DFT results

Q: What does DFT (r2SCAN) give for Sr$_2$Ta$_2$O$_7$ (C2/m)?
A: The percent change in lattice parameter a per 1% change in volume is 0.16, the relative change in lattice constant b (%) for a volume expansion of 1% is 0.45 and the percent expansion of the c axis for 1% volume expansion is 0.39.

Q: What does r²SCAN+U give for Co$_2$Pd$_2$O$_7$ (Fd$\bar{3}$m) (at 300 K)?
A: The frequency at 50% cumulative lattice thermal conductivity for 100 nm grains is 104 1/cm and the frequency at 90% cumulative lattice thermal conductivity for 100 nm grains is 281 1/cm.